DFT results

formula; space group; case; functional; result
BN; F-43m; recoiling B atom, bonded to 4 N, 184-atom cell at 0 K, kicked about 3° off [111], 3° from pointing at a bonded neighbour, on a line that passes 0.1 Å from the N atom 1.6 Å ahead, one trajectory after a recoil of 39.1 eV; r2SCAN molecular dynamics; "kinetic energy of the struck atom (at 23.12 fs) 2.15 eV; kinetic energy of the struck atom (at 35.03 fs) 0.31 eV; kinetic energy of the struck atom (at 51.66 fs) 1.65 eV; kinetic energy of the struck atom (at 78.57 fs) 0.27 eV; kinetic energy of the struck atom (at 114.45 fs) 0.17 eV"
molybdenum disulfide (MoS₂); -; recoil event initiated on the molybdenum sublattice, 2H polytype, 6 S bonds, 150-atom cell, 0 K, lattice relaxed with r2SCAN+rVV10, recoil direction [-1 0.52 0.48 0.11], 36° from a bond, straight path passing 0.9 Å from the Mo atom 3.0 Å ahead, single trajectory, initial kinetic energy 32.6 eV; r2SCAN molecular dynamics; "kinetic energy of the struck atom (at 6.96 fs) 28.66 eV; kinetic energy of the struck atom (at 9.97 fs) 25.00 eV; kinetic energy of the struck atom (at 14.95 fs) 18.90 eV; kinetic energy of the struck atom (at 20.73 fs) 13.26 eV; kinetic energy of the struck atom (at 31.53 fs) 5.45 eV; kinetic energy of the struck atom (at 46.99 fs) 2.10 eV"